Computed values

ZrMo3S8 (Pmm2), +1.2% biaxial strain in the (010) plane by GFN1-xTB (tight binding) (remark: doubtful: it relaxed to a cell whose proportions differ from the given one's by over 8%) -> theoretical energy gap 0.16 eV
ordered Ge₀.₇₅Si₀.₂₅ (P3m1, #156) by LDA -> theoretical energy gap 0.15 eV
ordered In₀.₅Ga₀.₅S₀.₅Se₀.₅, atomically thin sheet, +1% uniaxial strain along a shortest lattice vector by PBE -> mean distance to the closest neighbouring atom 2.529 Å, distance between the outermost atomic planes 5.032 Å, shortest Ga–X distance (X in the first shell) 2.434 Å, largest Ga–ligand distance in the first coordination shell 2.644 Å, in-plane transverse strain -0.264 %
CrMn₂Se₃ (C2/m, #12) by MACE-MPA-0 (machine-learned potential) -> incompressibility 59 GPa
TaW₃S₈ (P-6m2, #187) by optB88-vdW -> theoretical energy gap 0.00 eV
MoN (P63/mmc), -1% biaxial strain in the (0001) plane by PBE -> unit-cell edge length a 2.827 Å, lattice parameter c 11.45 Å, density 9.217 g/cm3, mean distance to the closest neighbouring atom 2.155 Å, shortest Mo–X distance (X in the first shell) 2.139 Å, largest Mo–ligand distance in the first coordination shell 2.204 Å; vs observed: unstrained MoN (phase not stated): density 9180 kg/m³, or 9.18 g/cm³
In3Al3AsSb5 (Pmm2), -1% biaxial strain in the (001) plane by r2SCAN -> theoretical Eg^dir 0.792 eV
ordered Ge₀.₇₅Si₀.₂₅O₂ (C2/m, #12), -1.6% uniaxial strain along [100] by GW (G0W0@PBE) -> theoretical Eg^dir 4.656 eV